{"formula": "Ta5N6", "sg": "P63/mcm", "case": "O trapped at a vacancy of N", "xc": "RPBE on rescaled r2SCAN geometries", "remark": "not checked against measurements; the real crystal is probably full of vacancies, unlike this ideal one", "log10 of the vacancy-to-host-atom ratio at which half of the oxygen is trapped at 100 °C": -58.4, "log10 of the vacancy-to-host-atom ratio at which half of the oxygen is trapped at 400 °C": -32.6, "log10 of the vacancy-to-host-atom ratio at which half of the oxygen is trapped at 800 °C": -20.7}
{"formula": "W2C", "sg": "P-31m", "case": "O trapped at a vacancy of C, the lowest of the inequivalent C sites", "xc": "RPBE on rescaled r2SCAN geometries", "remark": "not checked against measurements; includes the vacancy's move to another kind of site", "log10 of the vacancy-to-host-atom ratio at which half of the oxygen is trapped at 100 °C": -10.3, "log10 of the vacancy-to-host-atom ratio at which half of the oxygen is trapped at 400 °C": -5.9, "log10 of the vacancy-to-host-atom ratio at which half of the oxygen is trapped at 800 °C": -3.9}
{"formula": "Ta4N5", "sg": "I4/m", "case": "O trapped at a vacancy of Ta", "xc": "r2SCAN", "remark": "not checked against measurements", "log10 of the vacancy-to-host-atom ratio at which half of the oxygen is trapped at 100 °C": -9.2, "log10 of the vacancy-to-host-atom ratio at which half of the oxygen is trapped at 400 °C": -5.3, "log10 of the vacancy-to-host-atom ratio at which half of the oxygen is trapped at 800 °C": -3.5}